DFT results

* NaO₇RaScSi₂ (P2₁/m): HSE06 calculated smallest direct band-gap energy E_g,dir 6.25 eV, calculated electronic band gap E_g with SOC included 6.20 eV, calculated min. direct gap (incl. SOC) 6.25 eV
* CaFeLaNiO₆ (Pc): r2SCAN+U net magnetic moment μ 0.50 μ_B/atom
* Au₃Ba₈In₂ (Cmmm): r2SCAN ρ × λ (worst axis) 39.9 ×10⁻¹⁶ Ω m²
* Hf4GaSb (P4/mcc): r2SCAN ω_p 3.19 eV, rms Fermi velocity ⟨v_F²⟩^(1/2) 4.45 ×10⁵ m/s, ρ·λ 23.7 ×10⁻¹⁶ Ω m², lowest Drude plasma frequency 2.47 eV, maximum plasma energy ħω_p 4.29 eV, ρλ along the most favorable axis 14.4 ×10⁻¹⁶ Ω m²
* NiGe2P3 (Imm2): r2SCAN volume per atom 18.4 A^3/atom
* Co₃Ni₃Ta₂ (Pmmm): r2SCAN 5d orbital population per Ta atom (occupied states) 4.1, centroid of the occupied Ta 5d PDOS (E_F = 0) -3.66 eV, 3d orbital population per Co atom (occupied states) 7.9, centroid of the occupied Co 3d PDOS (E_F = 0) -2.07 eV, 3d orbital population per Ni atom (occupied states) 8.8, centroid of the occupied Ni 3d PDOS (E_F = 0) -2.51 eV
* ClF₂RbSn (Cm): r2SCAN+rVV10 energy above the convex hull 53 meV per atom, cohesive energy of the solid 3.82 eV per atom, density 3.74 g/cm^3, formation energy with SOC -2.341 eV per atom
* FeMgO₄Sn (Imma): r2SCAN+U net magnetic moment μ 0.00 μ_B/atom